First-principles data

Calculations on the reaction Si-C + HF → Si-F + H-C of one molecule with one Si-C bond in organosilicate glass (SiCOH) with CH2 as a quarter of its bridges (modelled as Si32C16O48H32) (at one 1.85 Å bond picked as typical, with the attacked Si bonded to 2 O and 2 C, and the leaving C to 2 H and 2 Si at angles of 105°, 109° and 118° to the bond, in the product) with r2SCAN+rVV10 (remark: the glass is a bond-switching model) yield an attacked-Si Bader charge of 3.16 e, a Bader charge on the leaving C atom of -0.73 e, a QTAIM charge of the molecule's F atom of -0.86 e and a partial charge (Bader) on the transferred H of 0.00 e.
Calculations on the reaction Si-N + HF → Si-F + H-N of one molecule with one Si-N bond in silicon-rich hydrogenated amorphous silicon nitride (SiN:H) with 13% H (modelled as Si52N56H16) (at one 1.79 Å bond picked for a low product, with the attacked Si bonded to 3 N and 1 Si, and the leaving N to 3 Si at angles of 111° and 128° to the bond, with the molecule beside it, before it reacts) with r2SCAN+rVV10 (remark: the glass is a bond-switching model) yield an attacked-Si Bader charge of 2.22 e, a Bader charge on the leaving N atom of -2.24 e, a QTAIM charge of the molecule's F atom of -0.81 e and a partial charge (Bader) on the transferred H of 0.71 e.
With r2SCAN+rVV10, we obtain for the reaction Si-N + H2S → Si-SH + H-N of one molecule with one Si-N bond in a-SiCN:H (39 at.% H, Si$_{36}$N$_{22}$C$_{28}$H$_{54}$) (at one 1.75 Å bond picked as typical, with the attacked Si bonded to 1 N and 3 C, and the leaving N to 3 Si at angles of 119° and 143° to the bond, at the transition state) (remark: the glass is a bond-switching model) an attacked-Si Bader charge of 2.69 e, a Bader charge on the leaving N atom of -2.17 e, a QTAIM charge of the molecule's S atom of -0.39 e and a partial charge (Bader) on the transferred H of 0.32 e.
With r2SCAN+rVV10, we obtain for the reaction Si-O + H2O → Si-OH + H-O of one molecule with one Si-O bond in vitreous Al$_{2}$SiO$_{5}$ (at one 1.61 Å bond picked for a low transition state, with the attacked Si bonded to 4 O, and the leaving O to 1 Si and 1 Al at an angle of 122° to the bond, at the transition state) (remark: a learned potential made the glass; other bonds change too; the attacked bond doesn't fully break) an attacked-Si Bader charge of 3.24 e, a Bader charge on the leaving O atom of -1.56 e, a QTAIM charge of the molecule's O atom of -1.41 e and a partial charge (Bader) on the transferred H of 0.65 e.